DFT results

Formula  Case  Theory  Remark  Result
bare (1-102) surface of α-Al₂O₃  ordered monolayer of the amine C8H19N (R-NH2 → RNH2*, R = octyl), grafting density 4.11 molecules/nm², 1 per simulation cell  BEEF-vdW on rev-vdW-DF2 geometries  not checked against measurements  monolayer formation energy per molecule from the uncoated substrate and the vapor (negative values favorable) -1.81 eV
gas-phase dissociation Si(OMe)3(Me-amd) → Si(OMe)3 + Me-amd  Me-amd: N,N'-dimethylacetamidinato  PBE0-D3(BJ)//ωB97X-D3(BJ)  not checked against measurements  ΔE_diss(0 K) 4.19 eV
reaction HfCpNCl* → HfNCl* + (Cp)* on Hf/N-terminated HfN(100)  -  rev-vdW-DF2  this method puts whole depositions too far uphill  reaction energy with each species adsorbed separately 0.53 eV
reaction SiF₂N(CH₃)₂* → N(CH₃)₂* + SiF₂* on Mo/Si-terminated tetragonal MoSi₂(110)  -  RPBE//rev-vdW-DF2  -  reaction barrier measured from the adsorbed reactant 0.98 eV
Ge(100)-(2×1) with every dimer capped by one OH and one H, the OH groups aligned on one side of the row  surface Ge atom (bonded to H and 2 Ge, and to F of the adsorbate; 1.6 Å below the adsorbate-free surface's top heavy atom) beside reacted ClF3 (split into ClF (with no bond to the surface) and 2 × F (on Ge)), coverage 0.78 × 10¹⁴ cm⁻²  r2SCAN on r2SCAN+rVV10 geometries  other products may be lower  net Bader charge of the germanium atom in the ground state 0.99 e; Bader charge of Ge with the core hole (hole charge included) 0.86 e
amorphous SiO₂ surface with 4.1 fluorine atoms per square nanometer  etch step (*O)3SiF + HF(g) + HF(g) → (*O)2SiF2 + *OH + HF(g) (HF breaking the Si-O back bond, with a second HF as the proton's relay), 1.45 nm² slab cell, reaction at the Si with starting bonds of 1.56 Å to F and 1.61, 1.62 and 1.64 Å to O, of which the 1.64 Å one is cleaved  r2SCAN+rVV10  one patch of a glass that a learned potential made; one site of one small amorphous model; the surface is metastable, as it has a lower form; charges from the smooth valence density  Bader charge on the reacting O in the TS -1.56 e; Bader charge on the reacting Si in the TS 3.27 e
SiHCl₂* on NbSi₂(10-12) (Si-terminated) with 16.3 F per nm² pre-adsorbed  simulation cell of 1.53 nm² in the surface plane  rev-vdW-DF2  the surface itself rearranges; the layer rearranges into a higher form than its reference, and a lower one may exist; an adsorbed state may be short-lived; the layer has a lower arrangement that the search missed; may include a further rebuilding of the surface  shortest Si-Si bond length at the adsorbate/surface interface 2.40 Å; adsorbate Cl–Si bond length 2.05 Å; adsorbate Si–H bond length 1.48 Å
a-GeS₂  one Kr atom, static, min.-energy site, 1 cell, d(center–nearest atom) = 3.81 Å in pristine glass, min. contact d(Kr···S) = 3.82 Å  r2SCAN+rVV10  a learned potential made the glass  highest harmonic frequency from the guest-only partial Hessian 40 cm-1; guest harm. vib. freq. (2nd highest, glass fixed) 30 cm-1; 3rd highest harmonic frequency from the guest-only partial Hessian 30 cm-1
silyl-transfer reaction RuOF₄ + Si₂Cl₆ → RuO(SiCl₃)F₃ + SiCl₃F in the gas phase  -  PW6B95-D3(BJ)//ωB97X-D3(BJ)  not checked against measurements; a species has a lower, rearranged form  Δ_rH(298 K) -232.8 kJ mol⁻¹
AlN(10-10) fully covered with Al–NH₂ and N–H groups (one adsorbate per top-layer Al or N)  band of the rock of NH2 bonded to Hf (mixed with the antisymmetric Hf-N stretch of NH2 bonded to Hf; the higher in wavenumber of 2 such; one mode per cell) at the reacting site before the step N-H* + N-Hf(NH2)3* → (N)2Hf(NH2)2* + NH3 (earlier: HfCl4 binds at N-H and loses Cl as HCl, then NH3 replaces the grafted group's Cl with NH2, releasing HCl (three times)), lateral cell size 0.9 nm²  r2SCAN+rVV10  -  relative weight of the specified vibration in the band 29 %
unfunctionalized RuO₂(110)  ordered monolayer of the thiol C6H6S (R-SH → RS* + H*, R = phenyl, H* on a surface anion), grafting density 3.4 molecules/nm², 2 per simulation cell  optB88-vdW on rev-vdW-DF2 geometries  this kind of calculation missed its lab check; r2SCAN+rVV10's magnetism here may be an artefact; such changes were mostly too negative; noisy by about 0.05 eV; without spin, though the layer may be magnetic  work function shift ΔΦ on coating -1.26 eV
aniline adsorbed on bare rutile GeO2(110)  non-dissociative adsorption, θ = 0.93 nm⁻²  r2SCAN+rVV10  depends on the slab's thickness  electronic adsorption energy ΔE_ads, exothermic negative -2.22 eV